Computed values

| Crystal | Symmetry | Functional | Remark | Result |
|---|---|---|---|---|
| rhombohedral In5Ga2P5As2 | R3m | AM05 | doubtful: the gap is so narrow that the bands may be crossed or inverted | calculated energy gap 0.14 eV |
| orthorhombic PtSn2 | Pnnm | GGA-PBEsol | - | density of states within about 0.2 eV of the Fermi energy 0.466 states/eV per atom; ħω_p (directional average) 5.947 eV; ρ × λ (directional average) 11.66 10⁻¹⁶ Ω m² |
| Cs3RbCl4 | Cmmm | PET-OMat-S (machine-learned potential) | - | bulk elastic modulus 12 GPa |
| tetragonal AgCuGa4 | P4/mmm | r2SCAN+rVV10 | - | mean atomic volume 17.2 Å^3/atom |